surface reaction PtF2(ads) + H(ads) → PtF(ads) + HF(ads) on Pt(111) by RPBE//rev-vdW-DF2 (remark: this method puts whole depositions too far uphill) => reaction energy (each species adsorbed separately) -0.98 eV
H atom transfer from adsorbed CH2CHNCH2 to the Al-terminated NiAl(100) surface, leaving CH2CHNCH* by RPBE//rev-vdW-DF2 (remark: not checked against measurements) => reaction energy (each species adsorbed separately) 0.46 eV
3C-SiC(001)-2×1 with H on all other surface sites, reaction SiH2Cl* + H* → SiH2* + HCl(g) (elimination from an adsorbed fragment; the group's Cl leaves with the other site's H, and its Si atom bonds to that site) at the two atoms of one dimer (Si-SiH2Cl and Si-H), surface cell area 1.52 nm² by rev-vdW-DF2//r²SCAN+rVV10 (remark: not checked against measurements; other bonds change too) => reaction energy (to the separated products) 2.49 eV, reaction energy (to the adsorbed products, before desorption) 2.28 eV, desorption energy of the gaseous product 0.21 eV
dissociation of adsorbed CHC(O)O into adsorbed CC(O)O and H on Ir(100) by r²SCAN+rVV10//rev-vdW-DF2 (remark: not checked against measurements) => reaction energy (each species adsorbed separately) 0.23 eV
β-Si3N4(0001) surface with 6.0 NH2/nm² and 6.0 NH/nm², reaction N-H* + N-Ta(NH2)4* → (N)2Ta(NH2)3* + NH3 (condensation; following N-H* + TaCl5 → N-TaCl4* + HCl and then N-TaCl4* + NH3 → N-TaCl3(NH2)* + HCl and then N-TaCl3(NH2)* + NH3 → N-TaCl2(NH2)2* + HCl and then N-TaCl2(NH2)2* + NH3 → N-TaCl(NH2)3* + HCl and then N-TaCl(NH2)3* + NH3 → N-Ta(NH2)4* + HCl; the grafted Ta is bonded to one NH of the surface), 1.50 nm² surface cell by RPBE//r²SCAN+rVV10 (remark: not checked against measurements; may be largely strain) => reaction energy (to the separated products) 0.53 eV, reaction energy (to the adsorbed products, before desorption) 0.93 eV, desorption energy of the gaseous product -0.39 eV
the reaction Al(CH3CH(CH2)CH3)(Cp)* → Al(Cp)* + CH3CH(CH2)CH3* on Al/Cu-terminated η2-CuAl(001) (axes b < c < a) by RPBE//rev-vdW-DF2 (remark: this method puts whole depositions too far uphill) => reaction energy (each species adsorbed separately) -0.55 eV
Si(100)-(2×1):F with one F on each dimer atom, etch step F(g) → F (on its neighbour Si), with the surface's Si-Si parted (the first reaction of F• near the Si-Si dimer bond of (*O)(*Si)(*SiF)SiF; O inserted in one of its back bonds), surface unit cell of 1.18 nm² by HSE06-D3(BJ)//r²SCAN+rVV10 with a ωB97M-V cluster correction (remark: not checked against measurements; its electronic state is in doubt) => reaction energy (from the separated reactants to the product) -3.48 eV
the reaction Zr(MeCp)2* → Zr(cyclo[C(CH2)CHCHCHCH])(MeCp)* + H* on Si-terminated ZrSi2(021) (axes c < a < b) by optB88-vdW//rev-vdW-DF2 (remark: this method puts whole depositions too far uphill) => reaction energy (each species adsorbed separately) -0.27 eV
amorphous Zn2SiO4 network, reaction Si-O + CH3OH → Si-OCH3 + H-O of one molecule with one Si-O bond, for cleavage of one typical Si–O bond of length 1.66 Å, Si center bound to 4 O, departing O bound to 2 Si and 1 Zn, angles at O of 120° and 121° to the bond by rev-vdW-DF2 on r²SCAN+rVV10 geometries (remark: the same calculation in r2SCAN+rVV10 missed its lab check on reaction energies; a learned potential made the glass; other bonds change too; the search is unsure in glasses with a metal; includes a lasting rearrangement of the glass) => reaction energy (from the free gas and the empty glass, negative if favourable) 2.62 eV
SiI3N(C(CH3)(NCH(CH3)2))(CH(CH3)2)* → iPr-amd* + SiI3* on Ni/Si-terminated NiSi(010) (axes b < a < c), iPr-amd: N,N'-diisopropylacetamidinate by RPBE//rev-vdW-DF2 (remark: not checked against measurements; the surface itself rearranges; a lower, chelated state may have been missed; an adsorbate has partly split; may include a sideways shift of the top layer, which this method favours) => reaction energy (each species adsorbed separately) -1.34 eV
amorphous WO3, reaction W-O + H2S → W-SH + H-O of one molecule with one W-O bond, at one 1.94 Å bond picked for a low transition state, with the attacked W bonded to 5 O, and the leaving O to 2 W at an angle of 105° to the bond by r²SCAN+rVV10 (remark: this method missed its lab check on reaction energies; a learned potential made the glass; other bonds change too; its cells are open ones, with large voids; the search is unsure in glasses with a metal; the attacked bond doesn't fully break; counted from a lower form of the glass) => reaction energy (from the free gas and the empty glass, negative if favourable) -0.76 eV
elementary step SiF2I2* → SiFI2* + F* on the Si-terminated (210) surface of HfSi (cell with b < c < a) by optB88-vdW//rev-vdW-DF2 (remark: not checked against measurements; an adsorbate has partly split) => reaction energy (each species adsorbed separately) -0.91 eV
CH3CH(CH3)NCHCH3* → CH3CH(CH3)NCCH3* + H* on Co/Si-terminated CoSi2(110) by rev-vdW-DF2 (remark: not checked against measurements) => reaction energy (each species adsorbed separately) -0.07 eV
α-cristobalite SiO2(101) with 4.9 single silanols per nm², reaction O-Sc(C5H5)2* + H2O → O-Sc(C5H5)(OH)* + CpH (co-reactant's ligand exchange; following O-H* + ScCp3 → O-Sc(C5H5)2* + CpH; the grafted Sc is bonded to one O and one OH of the surface), 1.63 nm² cell by RPBE//r²SCAN+rVV10 (remark: not checked against measurements) => reaction energy (from the separated reactants to the separated products) -0.38 eV, reaction energy (from the separated reactants to the separated products, at the best site found) -1.30 eV, reaction energy (from the separated reactants to the adsorbed products, before desorption) -0.36 eV, desorption energy of the gaseous product -0.03 eV
Al(CH3CH(CH2)CH3)3(ads) + CuI(ads) → Al(CH3CH(CH2)CH3)3I(ads) + Cu(ads) on θ-CuAl2(101) with mixed Al/Cu termination by r²SCAN+rVV10//rev-vdW-DF2 (remark: this method puts whole depositions too far uphill) => reaction energy (each species adsorbed separately) 0.17 eV
surface reaction CHCHCCHCHCHCC(ads) + O(ads) → CHCHCCCHCHCC(ads) + OH(ads) on Rh(100) by r²SCAN+rVV10//rev-vdW-DF2 (remark: not checked against measurements) => reaction energy (each species adsorbed separately) 0.29 eV
reaction H2* → 2 H* on Mo(110) precovered with 1.7 PhMe per nm², 1.75 nm² surface supercell by RPBE//rev-vdW-DF2 (remark: not checked against measurements; the search may have missed a lower arrangement of the layer) => reaction energy (each species adsorbed separately) -1.18 eV
adsorbate-free GaAs(110), etch step *AsH2 + *AsH → *As + AsH3(g) (AsH3 forming from AsH2 and a neighbouring AsH; once the site has reacted with 3 HBr), 1.35 nm² supercell by rev-vdW-DF2//r²SCAN+rVV10 (remark: not checked against measurements; other bonds change too; the initial surface may have a lower form) => reaction energy (to the separated products, at the best site found) 0.81 eV
reaction Ru(CH2CHCHCH2)(PhEt)* → Ru(cyclo[C(CHCH3)CHCHCHCHCH])(CH2CHCHCH2)* + H* on Ru(0001), PhEt: ethylbenzene by RPBE//rev-vdW-DF2 (remark: this method puts whole depositions too far uphill; a bond is so stretched that an adsorbate may be little more than its pieces; an adsorbate's ring lies on the surface, and has nearly left its metal) => reaction energy (each species adsorbed separately) -0.32 eV
step cyclo[CH2CH2CH2CH2CH2CH2]* → cyclo[CH2CH2CH2CH2CH2CH]* + H* on silicon-terminated C49-TiSi2(021) (axes a < c < b) by optB88-vdW//rev-vdW-DF2 (remark: not checked against measurements) => reaction energy (each species adsorbed separately) -0.35 eV
hydrogenated amorphous silicon carbon nitride (SiCN:H) with 21 at.% H (model composition Si46N32C26H28), reaction Si-N + HCl → Si-Cl + H-N of one molecule with one Si-N bond, averaged over 3 representative bonds by PBE0-D3(BJ) on r²SCAN+rVV10 geometries (remark: the same calculation in r2SCAN+rVV10 missed its lab check on reaction energies; the glass is a bond-switching model; this glass's gap and easiest reactions may be those of defects; many such bonds gave no path; at some sites the attacked bond doesn't fully break) => reaction energy (from the free gas and the empty glass, negative if favourable) 0.69 eV
reaction Ni(CO)* → Ni* + CO* on Al-terminated Ni2Al3(10-11) by optB88-vdW//rev-vdW-DF2 (remark: this method puts whole depositions too far uphill) => reaction energy (each species adsorbed separately) 0.42 eV
AlH(CH3)2F* + RuF4* → Ru(CH3)F4* + AlH(CH3)F* on RuAl(110) (Al/Ru termination) by optB88-vdW//rev-vdW-DF2 (remark: this method puts whole depositions too far uphill) => reaction energy (each species adsorbed separately) -0.48 eV
anatase TiO2(001) ALD starting surface with 4.7 terminal hydroxyls (OH) per nm², reaction O-H* + Ti(OEt)4 → O-Ti(OEt)3* + EtOH (first ligand exchange), surface cell area 1.28 nm² by r²SCAN+rVV10 (remark: not checked against measurements; the path is probably at a poor site) => reaction energy (from the separated reactants to the adsorbed products, before desorption) -1.59 eV